Computed values

melt-quenched amorphous Sb₃₁As₁₉Se₅₀ | r2SCAN+rVV10 (remark: a learned potential made the glass; this method failed its lab check; its conductivities tend to be low) | vibrational thermal conductivity at 600 K in the Allen–Feldman model 0.161 W/m-K
melt-quenched amorphous Sb₁₉Ge₁₂Se₆₉ | r2SCAN+rVV10 (remark: a learned potential made the glass) | density 4.734 g cm⁻³ | elastic modulus (E) 18.413 GPa | average coordination number 2.490 | average bond length d_avg 2.503 Å | energy of formation -0.150 eV per atom